First-principles data

Compound & Symmetry & Case & Theory & Remark & Result \\
\hline
non-crystalline In-Ga oxide of metal composition In:Ga = 2:1 & - & Ga atom (neighbours O at 1.83, 1.87, 1.88 and 1.88 Å; nearest metal In at 3.07 Å; 2.28 Å from the defect) at an O vacancy (charge +2; the missing O was bonded to 2 In and 2 Ga; nearest metals Ga at 2.3 Å, Ga at 2.3 Å, In at 2.4 Å, In at 2.4 Å and In at 3.6 Å) & r²SCAN & such values missed their lab check; a learned potential made the glass; the sign means little, as η is near 1 & quadrupole coupling C_Q of ⁷¹Ga 18.7 MHz; field-gradient asymmetry η 0.93 \\
TiTaN$_{2}$ & #141 & H$_{\mathrm{i}}$ diffusion, without tunneling correction, fastest direction, parallel to the (001) plane & RPBE + harmonic transition-state theory on rescaled r²SCAN geometries and vibrations & not checked against measurements; the real crystal is probably full of vacancies, unlike this ideal one; most of the impurity would be trapped at vacancies, so a measured diffusivity would be lower & log10 of the diffusivity in m²/s (100 °C) -15.1; log10 of the diffusivity in m²/s (400 °C) -11.2; log10 of the diffusivity in m²/s (800 °C) -9.4; activation energy of diffusion (Arrhenius slope at 400 °C) 0.65 eV; log10 of the diffusion prefactor D0 in m²/s (400 °C) -6.4 \\
indium monophosphide & - & Si substituting for In paired with O substituting for P, charge +2, Cs symmetry, local vibrational mode: the 2nd highest of 7 found about its light atoms, an asymmetric P-Si-P stretch & r²SCAN & the defect has a further local mode, which wasn't calculated & isotope shift of the harmonic wavenumber (¹⁸O in place of ¹⁶O at the defect's O) -0.6 cm-1; isotope shift of the harmonic wavenumber (³⁰Si in place of ²⁸Si at the defect's Si) -8.7 cm-1 \\
germanium & - & substitutional Ni, defect conc. 1E20/cm³, charge 0 & PBEsol (partly with r²SCAN force constants) + T-matrix and Boltzmann transport & the same calculation in r2SCAN missed its lab check; rough, as its electronic state depends on the k-points; the host's gap nearly or wholly closes in this functional; rough, as an atom is too loosely held to be harmonic; the force constants are rough & lattice thermal conductivity at 300 K (free paths limited by boundaries to 20 nm) 5.30 W/(m K); lattice thermal conductivity at 300 K (free paths limited by boundaries to 100 nm) 9.28 W/(m K); lattice thermal conductivity at 300 K (free paths limited by boundaries to 1000 nm) 12.8 W/(m K) \\